Formula  Space group  System  Theory  Remark  Result
clean TiN (100) facet  -  reaction Ru(EtCp)2 → C14H17Ru* + H* (by C-H scission, on the surface's metal atoms; Ru(EtCp)2 = bis(ethylcyclopentadienyl)ruthenium) at a full inhibitor layer of trimethoxy(phenyl)silane (bound by SiPh(OMe)3 → SiC8H11O2* + CH3O*; 1.1 per nm²), less one molecule per cell,, 1.78 nm² supercell  r2SCAN+rVV10  not checked against measurements; other bonds change too  reaction energy (from the separated reactants to the adsorbed products) -0.36 eV
layered hexagonal (held flat) Ga0.75Sc0.25N with B on 4.17% of the cation sites  -  stress-free, one quasi-random Ga34Sc12B2N48 cell  HSE06 on r2SCAN+rVV10 geometries  not checked against measurements  highest filled level relative to the wurtzite phase's (aligned at the anions) 0.78 eV; lowest empty level relative to the wurtzite phase's (aligned at the anions) -0.12 eV
a free-standing (100) film of 6 cation layers cut from monoclinic (P21/c) ZrO2  -  with 2 H2O taken up on each face per 28 Å² cell  r2SCAN+rVV10  this method missed its lab check  surface energy (mean of both faces, relative to the crystal and free H2O at 0 K) -0.09 J/m²; energy change from the bare film (per H2O taken up, negative if favorable) -1.767 eV
pair of bare Mo(110) and, as its reference, amorphous SiO₂ with 4.1 OH/nm²  -  initial uptake of MoOF4 after the inhibitor bis(dimethylamino)dimethylsilane (100 Pa; a full layer wherever it stays), gas-phase precursor at a pressure of 10 Pa  transition-state theory on optB88-vdW//r2SCAN+rVV10 (no better than guessing on published processes)  r2SCAN+rVV10 missed its lab check on sticking probabilities; first steps on ideal surfaces, not a film's selectivity; one patch of a glass that a learned potential made; the slab has a lower form; this approach missed its lab check on selectivity; uptake on Mo(110) is rough  log10 of the uptake rate on Mo(110) over that on SiO2 (250 °C) 6.6
In-Ga-Zn oxide (amorphous, 2:2:1 metal atomic ratio)  -  Zn atom (bonded to 5 O at 1.98 to 2.27 Å), quenched structure 4, no defects  DFT (r2SCAN)  such values missed their lab check; a learned potential made the glass  quadrupole coupling C_Q of ⁶⁷Zn -16.7 MHz; field-gradient asymmetry η 0.49
polar orthorhombic (Pca21) Hf0.5Zr0.5O2 with Sc on 6.25% of the cation sites and compensating vacancies on 1.56% of the O sites  -  clamped to the polar phase's (001) plane at -3% biaxial strain, in its own lowest orientation, one quasi-random Hf15Zr15Sc2O63 cell  r2SCAN+rVV10  not checked against measurements  shortest edge of the pseudocubic cell 4.889 Å; middle edge of the pseudocubic cell 5.084 Å; longest edge of the pseudocubic cell 5.303 Å
GaN in the wurtzite structure with 4.17% of its cations and 4.17% of its nitrogen atoms removed to form compensating vacancies  -  σ = 0, Ga₄₆N₄₆ cell, uniform +P → layered hexagonal → −P switching  DFT-LDA  the same calculation in r2SCAN+rVV10 missed its lab check; real films switch at far lower fields  intrinsic coercive field from the path's steepest slope (forward) 39.3 MV/cm; intrinsic coercive field from the path's steepest slope (backward) 39.2 MV/cm
amorphous hydrogenated silicon nitride (SiN:H) with 20 atomic percent hydrogen (simulation cell Si₄₄N₆₂H₂₆)  -  reaction Si-H + HBr → Si-Br + H2 of one molecule with one Si-H bond, cleavage of one 1.48 Å bond chosen for a low-lying product, between an attacked Si bonded to 1 H and 3 N and a leaving H bonded to 1 Si  r2SCAN+rVV10  barely checked against measurements; the glass is a bond-switching model; probably about 0.2 eV too low, to judge by coupled cluster on molecules  transition-state energy (relative to the free gas and the empty glass) 0.90 eV; activation barrier (from the molecule's lowest state beside the bond) 1.62 eV
an intermediate of the gas-phase oxidative addition Ni(CO)3 + HI → NiHI(CO)3  -  singlet, with both the old and the new bonds  PBE0-D3(BJ)//ωB97X-D3(BJ)  not checked against measurements  enthalpy at 298 K relative to the separated reactants -29.1 kJ/mol
β-silicon nitride  P6₃/m, No. 176  vacancy–carbon complex (V_N–C_N), charge-state-specific ground-state geometry  DD-r2SCAN  not checked against measurements  lowest principal value of the elastic dipole (positive if it expands the crystal) (charge 0) 0.1 eV; middle principal value of the elastic dipole (positive if it expands the crystal) (charge 0) 0.5 eV; highest principal value of the elastic dipole (positive if it expands the crystal) (charge 0) 3.0 eV
B3-type Al₀.₇₅Sc₀.₂₅N:Hf with cation-site occupancies of 12.5% Hf and 4.17% compensating vacancies  -  fully relaxed, single Al₂₈Sc₁₂Hf₆N₄₈ SQS  HSE06 on r2SCAN+rVV10 geometries  not checked against measurements  energy relative to the wurtzite phase 160.9 meV per formula unit
VSi2  P6222  off-center B on V's site  LAK + defect scattering theory  not checked against measurements; only the initial slope, as a whole at.% may add far less  residual resistivity in the dilute limit (averaged over directions) 70.7 μΩ cm per at.%
alpha-quartz silica  P3₂21, No. 154  copper–nitrogen complex (Cuᵢ–N_O), charge-state-specific ground-state geometry  hybrid DFT (HSE06)  not checked against measurements  relaxation volume (charge 0) 18.2 Å³; slope of the formation energy with tensile biaxial strain in the (001) plane (charge 0) -78 meV/%; slope of the formation energy with tensile strain under uniaxial stress along [100] (charge 0, minimum over orientations) -41 meV/%; slope of the formation energy with tensile strain under uniaxial stress along [100] (charge 0, maximum over orientations) -34 meV/%
complexation reaction [La(H₂O)₉]³⁺ + C₂O₄²⁻ = [La(C₂O₄)(H₂O)₇]⁺ + 2 H₂O in water  -  ligand, in any protonation state: oxalate  LC-ωPBE-D3(BJ)/SMD//B3LYP-D4 with no outer waters  the same calculation in ωB97M-V/SMD missed its lab check; the method's mean absolute error on like measurements is 8.8 log units  log10 of the binding constant at 25 °C 12.4
gaseous V(SiH3)3  -  name: tris(silyl)vanadium  binary-encounter-Bethe (BEB) theory on Hartree-Fock orbitals with an ωB97M-V threshold  not checked against measurements; Hartree-Fock's electronic state may differ from DFT's  electron-impact ionization rate coefficient (Maxwellian electrons, kT = 2 eV) 1.1e-15 m³/s; electron-impact ionization rate coefficient (Maxwellian electrons, kT = 3 eV) 6.5e-15 m³/s; electron-impact ionization rate coefficient (Maxwellian electrons, kT = 5 eV) 3.4e-14 m³/s; electron-impact ionization rate coefficient (Maxwellian electrons, kT = 10 eV) 1.5e-13 m³/s
gas-phase dissociative electron attachment e⁻ + Se(OH)(OMe) → Se(OMe) + OH⁻  -  -  ωB97M-V//ωB97X-D3(BJ)  not checked against measurements  thermochemical threshold energy at 0 K 1.14 eV
Ru(0001) with 6.0 Cl per nm² on its terrace  -  etch step *RuCl3 + *Cl → RuCl4(g) (the Ru is an adatom, and takes Cl from the terrace), 1.01 nm² cell  r2SCAN+rVV10  a structure isn't fully relaxed; the open-shell product is less sure  zero-point correction to the reaction energy (to the separated products) -0.04 eV
gaseous MoI2  -  name: molybdenum diiodide  ωB97M-V//ωB97X-D3(BJ)  -  Mo 4d share of the orbital emptied by vertical ionization 53 %; I 5p share of the orbital emptied by vertical ionization 46 %; root-mean-square radius of the orbital emptied by vertical ionization 2.1 Å
monoclinic P21/c phase of ZrO₂ with 6.25 cat.% Si and an uncompensated O-vacancy site fraction of 3.12%  -  fully relaxed, single Zr₃₀Si₂O₆₂ SQS  r2SCAN+rVV10  -  mean Born effective charge of Si 2.99 e; mean Born effective charge of Zr 5.31 e; mean Born effective charge of O -2.67 e
wet-etch step in which HF in water breaks the Si-O bond of the SiO₂ cluster model Si(OSiH₃)(OH)₂-OSiH₃  -  plus 2 explicit H2O, etchant conc. 1 M, proceeding associatively  ωB97M-V/C-PCM//B3LYP-D4  this method missed its lab check; in ωB97M-V/SMD it lies below a neighboring minimum, so is no barrier from that side  Gibbs energy of the second transition state relative to the separated reactants (H transfer, 25 °C) 53.8 kJ/mol
gaseous Rh(PH3)  -  name: (phosphine)rhodium  ωB97X-D3(BJ)  -  zero-point energy 0.747 eV; lowest harmonic wavenumber 407 cm-1; highest harmonic wavenumber 2460 cm-1
gaseous MoCl2(CO)2⁻  -  doublet, anion of: dicarbonyldichloromolybdenum  ωB97X-D3(BJ)  -  zero-point energy 0.495 eV; lowest harmonic wavenumber 57 cm-1; highest harmonic wavenumber 1999 cm-1
Sc-substituted polar orthorhombic ZrO₂ with Sc on 6.25% of cation sites, having compensating vacancies on 1.56% and uncompensated vacancies on 3.12% of its O sites  -  fully relaxed, single Zr₃₀Sc₂O₆₁ SQS  hybrid DFT (HSE06)  not checked against measurements  calculated band gap (counting any defect levels) 2.06 eV
an extra Sb atom in amorphous Zr61Ni39  -  relaxed from the largest voids, mean over sites  RPBE on r2SCAN geometries  not checked against measurements; a learned potential made the glass  solution energy (against bulk Sb) -0.99 eV; solution energy at the easiest hop's saddle (against bulk Sb) 0.17 eV
the second intermediate in the aqueous cleavage of the Si-Si bond of SiH-Si across the dimer of a nine-atom cage cut from Si(100) and capped with H (a cluster model of silicon) by OH⁻  -  3 further explicit waters, etchant at 1 mol/L, associative path; at this point: with the bond broken and a new group on the center  B3LYP-D4/C-PCM  -  Si-Si distance (bond to the leaving group) 4.001 Å; Si-O distance (new bond) 1.682 Å; angle between the new bond and the bond to the leaving group 51 degrees
fluorinated wurtzite ZnO(101̄0) with 11.9 F/nm²  -  reaction Zn* + 2 F* + 2 HCl(g) → Zn vacancy + ZnCl2(g) + 2 HF(g) at a top Zn atom (originally bonded to 4 F and 1 O), 1.34 nm² surface cell  ωB97M-V//r2SCAN+rVV10  r2SCAN+rVV10 missed its lab check on which materials etch; the surface is metastable, as it has a lower form  overall reaction energy per atom removed 1.32 eV
surface reaction CH₃CH₂CH₂(a) → CH₃CH₂CH(a) + H(a) on the N termination of ε-TaN(101̄1)  -  -  optB88-vdW//rev-vdW-DF2  not checked against measurements  reaction energy (each species adsorbed separately) -0.55 eV
clean C54 TiSi₂(001) surface  -  N atom (in C12H29N3Ta; bonded to 2 C and Ta) of reacted Ta(NtBu)(NEt2)3 (split into C12H29N3Ta (on Si and Ti) and C4H10N (on Si and Ti)), adsorption density 0.64 nm⁻²  RPBE ΔSCF on r2SCAN+rVV10 geometries  not checked against measurements; the thin slab distorts; the surface is metastable, as it has a lower form; other products may be lower  core-level N 1s binding-energy shift (relative to N bonded to 2 C and Ta in gaseous Ta(NtBu)(NEt2)3, after adding the adsorbate-free surface's work function) -0.99 eV
reaction C2H5* → C2H4* + H* on Al-terminated θ-CuAl2(001) precovered with 4.1 C2H5 per nm²  -  surface cell area 1.46 nm²  rev-vdW-DF2  not checked against measurements; the surface itself rearranges  reaction energy (each species adsorbed separately) 0.19 eV
diffusion of the interstitial H along the Σ3 (111)[1-10] symmetric tilt grain boundary in CsCl-type RuAl  -  -  DFT (PBEsol)  not checked against measurements  segregation energy from the same defect in bulk RuAl (negative if bound) -0.10 eV
In-Ga-Zn oxide (amorphous, 1:3:6 metal atomic ratio)  -  O atom (bonded to 2 In and 2 Zn; 3.08 Å from the defect) at an O vacancy (charge +2; the missing O was bonded to 2 In, 1 Ga and 1 Zn; nearest metals In at 2.0 Å, Zn at 2.2 Å, Ga at 2.3 Å, In at 2.7 Å and Zn at 3.3 Å)  DFT (r2SCAN)  not checked against measurements; a learned potential made the glass; includes a lasting rearrangement of the glass; without the cell's charged background, about 0.2 eV higher per unit of positive charge; with the core hole its sign may differ  initial-state O 1s binding-energy shift (relative to its element's mean in the defect-free film) 0.41 eV; initial-state O 1s binding-energy shift (relative to the same atom without the defect) 0.10 eV
the gas-phase ion-pair formation e⁻ + PH2(OSiMe3) → PH2⁻ + OSiMe3⁺ (rearranged) + e⁻  -  -  PBE0-D3(BJ)//ωB97X-D3(BJ)  not checked against measurements  thermochemical threshold energy at 0 K 8.69 eV